{"compound": "O3 on Cl/Rh(111) at an Cl precoverage of 4.0 atoms/nm²", "system": "1.01 nm² cell", "method": "rev-vdW-DF2", "remark": "an adsorbed state may be short-lived; it may split as it lands", "shortest adsorbate-to-substrate O–Rh bond distance [Å]": 1.96, "maximum O-O bond length within the adsorbate [Å]": 1.43}